Formula & System & Theory & Remark & Result \\
\hline
gaseous CH3CH2CCCH2CH2 & - & ωB97M-V//ωB97X-D3(BJ) & not checked against measurements & adiabatic ionization potential with rearrangement of the cation 6.46 eV \\
gaseous CuCp(N2) & name: (cyclopentadienyl)(dinitrogen)copper & r2SCAN-D4//ωB97X-D3(BJ) & not checked against measurements; a structure keeps a stray imaginary mode & adiabatic ionization potential 7.68 eV \\
gaseous Ni(PH3) & name: (phosphine)nickel & ωB97M-V//ωB97X-D3(BJ) & not checked against measurements; unsure, as CCSD(T) disagrees & adiabatic ionization potential 5.92 eV \\
gaseous LaI2 & name: lanthanum diiodide & PBE0-D3(BJ)//ωB97X-D3(BJ) & not checked against measurements & adiabatic ionization potential 5.91 eV; adiabatic EA 1.44 eV \\
gaseous ZrCl(OH) & name: chloro(hydroxo)zirconium & CCSD(T)//ωB97X-D3(BJ) & not checked against measurements; a ground state's spin is unsure & adiabatic ionization potential 6.72 eV; EA_vert 1.04 eV; adiabatic EA 1.15 eV \\
gaseous CuI2 & name: copper diiodide & PBE0-D3(BJ)//ωB97X-D3(BJ) & not checked against measurements; the double hybrid and the other functionals disagree; includes a large, rough spin-orbit shift; a ground state's spin is unsure & adiabatic ionization potential 8.93 eV \\
gaseous B(CF3)3 & name: tris(trifluoromethyl)borane & PBE0-D3(BJ)//ωB97X-D3(BJ) & not checked against measurements; the ion is at best metastable & adiabatic ionization potential with rearrangement of the cation 10.09 eV \\
gaseous CH2NHMe & name: methylaminomethyl radical & PBE0-D3(BJ)//ωB97X-D3(BJ) & - & adiabatic ionization potential 5.94 eV \\
gaseous Sn(NH2)3 & name: triamidotin & CCSD(T)//ωB97X-D3(BJ) & not checked against measurements; a structure keeps a stray imaginary mode & adiabatic ionization potential 6.59 eV \\
gaseous GeBr2I2 & name: dibromodiiodogermane & CCSD(T)//ωB97X-D3(BJ) & not checked against measurements & adiabatic ionization potential 9.41 eV; adiabatic EA 2.44 eV \\
gaseous Ta(OEt) & name: ethoxotantalum & B2GP-PLYP-D3(BJ)//ωB97X-D3(BJ) & not checked against measurements; spin-contaminated; a ground state's spin is unsure & adiabatic ionization potential 6.35 eV \\
gaseous PGMEA & name: 1-methoxy-2-propyl acetate & ωB97M-V//ωB97X-D3(BJ) & not checked against measurements & adiabatic ionization potential with rearrangement of the cation 8.30 eV \\
gaseous MnMe(CO)4 & name: tetracarbonyl(methyl)manganese & ωB97M-V//ωB97X-D3(BJ) & not checked against measurements; far from the other functionals; a ground state's spin is unsure & adiabatic ionization potential 7.57 eV \\
gaseous CoI(CO)2 & name: dicarbonyliodocobalt & ωB97M-V//ωB97X-D3(BJ) & not checked against measurements; a ground state's spin is unsure & adiabatic ionization potential 8.41 eV \\
gaseous TaO2H & name: hydridodioxotantalum & B2GP-PLYP-D3(BJ)//ωB97X-D3(BJ) & not checked against measurements & adiabatic ionization potential with rearrangement of the cation 8.00 eV; EA_vert 1.97 eV; adiabatic EA 2.12 eV; vertical detachment energy (VDE) of the anion 2.29 eV \\
gaseous MeSO3H & name: methanesulfonic acid & r2SCAN-D4//ωB97X-D3(BJ) & - & adiabatic ionization potential 10.51 eV \\
gaseous Co(CO)2(NO)(CNMe) & name: dicarbonyl(methyl isocyanide)(nitrosyl)cobalt & ωB97M-V//ωB97X-D3(BJ) & not checked against measurements; spin-contaminated & adiabatic ionization potential 6.70 eV; adiabatic EA 0.44 eV; vertical detachment energy (VDE) of the anion 1.21 eV \\
gaseous (CH3)2NC(N)NCH(CH3)2 & - & ωB97M-V//ωB97X-D3(BJ) & not checked against measurements & adiabatic ionization potential with rearrangement of the cation 4.95 eV \\
gaseous NiBr(NH2) & name: amidobromonickel & r2SCAN-D4//ωB97X-D3(BJ) & not checked against measurements; a ground state's spin is unsure; an electronic state is unsure & adiabatic ionization potential 9.14 eV \\
gaseous CFCl2 & name: dichlorofluoromethyl radical & ωB97M-V//ωB97X-D3(BJ) & - & adiabatic ionization potential 8.09 eV; adiabatic EA 2.07 eV \\
gaseous TiF3(NMe3) & name: trifluoro(trimethylamine)titanium & ωB97M-V//ωB97X-D3(BJ) & not checked against measurements & adiabatic ionization potential 6.82 eV \\
gaseous Mo(CO)(PF3) & name: carbonyl(trifluorophosphine)molybdenum & CCSD(T)//ωB97X-D3(BJ) & not checked against measurements; a large triples correction; a ground state's spin is unsure & adiabatic ionization potential 6.81 eV \\
gaseous ZrClBr & name: bromochlorozirconium & ωB97M-V//ωB97X-D3(BJ) & not checked against measurements & adiabatic ionization potential 7.17 eV; EA_vert 1.45 eV \\
gaseous CrO2Br & name: bromodioxochromium & PBE0-D3(BJ)//ωB97X-D3(BJ) & not checked against measurements; the double hybrid and the other functionals disagree; a ground state's spin is unsure & adiabatic ionization potential 10.49 eV \\